Simulation summary

Compound, Symmetry, System, Theory, Remark, Result
InGeSbO6, P312, -, r²SCAN, -, formation energy from the elements -1.74 eV atom⁻¹
TlAlO2, "Fd-3m, no. 227", -, r²SCAN, -, hole effective mass in the heaviest direction 2.16 m0; separation ΔE between the top valence band and the next lower band at the hole band edge 0.70 eV; smallest splitting between the lowest and next conduction bands near the conduction band minimum 0.92 eV; closest approach in energy of the top valence band to the next lower band around the VBM 0.00 eV; abs(E_c↑ − E_c↓) 0.00 eV; magnitude of the exchange splitting of the valence band edge 0.00 eV
Zr2PTe2, R-3m, -, r2SCAN+rVV10, -, E_exf per unit area 23.0 meV/Å²
Sc2WO6, "P212121, no. 19", -, r²SCAN, without LO-TO splitting, highest optical phonon frequency at Γ 845 cm^-1
LaCdAsO, "P4/nmm, no. 129", -, r²SCAN, -, total magnetic moment per atom 0.00 μB per atom
LiCu2VO4, I-42m, "temperature: 900, carriers: electrons, doping: 19", AMSET in r2SCAN with spin-orbit coupling, -, "AMSET-calculated electron mobility μ_e at 900 K 2 cm²/Vs; n-type Seebeck coefficient S (10¹⁹ cm⁻³, 900 K, AMSET) -543 μV K⁻¹"
AlGeSe, "P2/m, no. 10", -, "a calculation of effective masses (r2SCAN on HSE06+D3's structure, without spin-orbit coupling)", -, "average hole effective mass 0.28 m0; electron effective mass for density of states calculations 0.66 m0; m*_e along the lightest axis 0.29 m0; maximum directional electron effective mass 1.52 m0; energy separation to the next conduction band at the CBM 0.63 eV; m*_DOS,h 0.85 m0"
Rb2TeSe2, "Cmc21, no. 36", -, "r2SCAN+rVV10, averaged at 300 K", -, average hole effective mass 1.30 m0
MgPd2Cd2, "I4/mmm, no. 139", "wavelength: 633, thickness: 10", PBEsol, -, "minimum plasma frequency over polarization directions 6.88 eV; ω_p,mid/ω_p,max (principal values) 0.95; optical reflectance for 633 nm light 67 %; negative of the ratio of the real to the imaginary part of the permittivity at 633 nm 1.18; lightness L* 80; a* value 5"
Ac3Ir, "R3m, no. 160", -, r²SCAN, -, density 8.90 g cm⁻³; cohesion energy 4.85 eV atom⁻¹
TiPd2Pt, "I4/mmm, no. 139", -, r²SCAN, -, density 12.70 g cm⁻³; cohesion energy 5.40 eV atom⁻¹; D(E_F) 0.284 per eV per atom
YTe (yttrium monotelluride), "P4/nmm, no. 129", -, PBEsol with the coupling to phonons, -, linear specific heat coefficient 3.41 mJ/(mol K²)